Ga2AlAs3 in Cm, Bi_As (next to 1 Al and 3 Ga), under -1% of biaxial strain in the (001) plane, 1 in 15 by DFT-r2SCAN (remark: doubtful: it includes the strain energy of another functional's geometry) => substitution energy 1.54 eV
LaAlO3 in Imma, Bi_La, 1 in 8 by PW91 (remark: doubtful: it includes the strain energy of another functional's geometry) => substitution energy 6.35 eV
thortveitite-type Mg2As2O7, Bi_As, 1 in 6 by MACE-MPA-0 (machine-learned potential) => substitution energy 2.74 eV
α-Ge, B_Ge, 1 in 54 by DFT-r2SCAN (remark: doubtful: it includes the strain energy of another functional's geometry) => substitution energy 0.83 eV
Cu2ZnGeTe4 in I-4, Al substituting for Zn, 1 in 5 by rev-vdW-DF2 (remark: doubtful) => substitution energy 0.05 eV
Mg3Cu2As2Te in P4/mmm, Bi_Te, 1 in 4 by DFT-PBEsol => substitution energy 1.42 eV
TaN in P-6m2, W_Ta, under -2.4% of biaxial strain in the (0001) plane, 1 in 18 by DFT-PBEsol => substitution energy 1.61 eV
NaCuO2 in C2/m, Zn_Cu, 1 in 6 by DFT-PBE => substitution energy -0.43 eV